Simulation summary

Q: What does r²SCAN on HSE06 geometries give for the chromium-aluminum pair (Cr_i–Al_Si) in silicon (charge 0, spin 5/2, about C3v symmetry, nucleus: Si with 4 Si at 2.32 to 2.41 Å and 1 Cr at 2.50 Å, 2.5 Å from the atom with the most spin, mean of 3 alike) (remark: the isotropic part lacks core polarization)?
A: The isotropic ²⁹Si hyperfine coupling a is 7.98 MHz and the axial ²⁹Si hyperfine coupling b (A∥ = a + 2b) is 0.80 MHz.

Task: estimate the DD-PBE0 on HSE06 geometries result for Cu on Si's site in 4H-SiC (space group P63mc) (4H polytype, charge 0, spin 3/2, on the hexagonal site of Si, about C3v symmetry, nucleus: Si with 4 C at 1.86 to 1.89 Å, 3.09 Å from the atom with the most spin, mean of 6 alike) (remark: the isotropic part lacks core polarization).
Answer: isotropic ²⁹Si hyperfine coupling a 4.25 MHz and axial ²⁹Si hyperfine coupling b (A∥ = a + 2b) -0.55 MHz

Q: What does hybrid DFT (HSE06) give for the nitrogen self-interstitial (N_i) in β-silicon nitride (charge -2, spin 1/2, about C1 symmetry, nucleus: Si with 5 N at 1.77 to 1.86 Å, 1.79 Å from the atom with the most spin) (remark: this charge is never the stable one; the isotropic part lacks core polarization)?
A: The isotropic ²⁹Si hyperfine coupling a is 42.3 MHz and the axial ²⁹Si hyperfine coupling b (A∥ = a + 2b) is -3.42 MHz.